## YTaO$_{4}$ (I-4m2, no. 119), +0.8% biaxial strain parallel to (001)
r2SCAN results
energy relative to the unstrained structure: 1.616 meV atom⁻¹
average in-plane stress (tensile positive): 2.327 GPa

## Na2HgO2 (I4/mmm), +0.8% biaxial strain in the (001) plane
PBE results
energy relative to the unstrained structure: 0.316 meV atom⁻¹
average in-plane stress (tensile positive): 0.595 GPa

## Zn$_{3}$GeO$_{4}$ (R3m, no. 160), +0.5% biaxial strain parallel to (0001)
vdW-DF2 results
energy relative to the unstrained structure: 0.471 meV atom⁻¹
average in-plane stress (tensile positive): 1.117 GPa

## WSeTe, 2D sheet, under an in-plane biaxial strain of +1.6%
PBE results
energy relative to the unstrained structure: 6.240 meV atom⁻¹
mean in-plane stress (σ$_{xx}$ + σ$_{yy}$)/2 (negative in compression): 1.819 N/m

## Tl2SnCl6 (Fm-3m), -2.4% biaxial strain in the (001) plane
MACE-MPA-0 (machine-learned potential) results
energy relative to the unstrained structure: 1.825 meV atom⁻¹
average in-plane stress (tensile positive): -0.456 GPa

## CeNi$_{2}$SiGe (I4mm, no. 107), under +3.38% shear between [001] and [110]
SevenNet-l3i5 (machine-learned potential) results
energy relative to the unstrained structure: 2.831 meV atom⁻¹
shear component of the stress tensor: 1.674 GPa

## orthorhombic SrSnO3 (Pnma), +1% uniaxial strain along [010]
rigid-ion Morse (force field) results
energy relative to the unstrained structure: 0.787 meV atom⁻¹
uniaxial normal stress (compression negative): 1.887 GPa

## lacunar spinel Mo$_{4}$GaSe$_{8}$, under biaxial strain of +1% in the (111) plane, other dimensions fixed
PET-OMat-S (machine-learned potential) results
energy relative to the unstrained structure: 2.235 meV atom⁻¹
average in-plane stress (tensile positive): 1.645 GPa

## Ta$_{2}$AsP (P-6m2, no. 187), uniaxial strain ∥ [11-20]: +2%
SevenNet-0 (machine-learned potential) results
energy relative to the unstrained structure: 2.934 meV atom⁻¹
uniaxial normal stress (compression negative): 2.808 GPa

## γ-TiCu, +1.5% biaxial strain parallel to (110)
PET-OMat-S (machine-learned potential) results
energy relative to the unstrained structure: 4.474 meV atom⁻¹
average in-plane stress (tensile positive): 3.256 GPa

## WMoSe4 (P-6m2), +3% biaxial strain in the (0001) plane
GFN1-xTB (tight binding) results
energy relative to the unstrained structure: 18.43 meV atom⁻¹
average in-plane stress (tensile positive): 4.832 GPa

## Al$_{2}$NP (R3m, no. 160), under biaxial strain of +3% in the (0001) plane, other dimensions fixed
LDA results
energy relative to the unstrained structure: 19.54 meV atom⁻¹
average in-plane stress (tensile positive): 6.824 GPa

## LaLuAl$_{2}$O$_{6}$ (I-42m, no. 121), +1.5% biaxial strain parallel to (001)
PET-OMat-S (machine-learned potential) results
energy relative to the unstrained structure: 4.295 meV atom⁻¹
average in-plane stress (tensile positive): 4.203 GPa

## IrAgCuAl9 (P4mm), +1.5% biaxial strain in the (001) plane
PBE results
remark: doubtful
energy relative to the unstrained structure: 3.340 meV atom⁻¹

## Ti3InN (Pm-3m), +2.25% uniaxial strain along [110], other dimensions held
r2SCAN results
energy relative to the unstrained structure: 3.169 meV atom⁻¹
uniaxial normal stress (compression negative): 3.386 GPa

## TaTiRu$_{3}$Co$_{3}$ (P4mm, no. 99), -2% biaxial strain parallel to (001)
PET-OMat-S (machine-learned potential) results
energy relative to the unstrained structure: 8.406 meV atom⁻¹
average in-plane stress (tensile positive): -5.475 GPa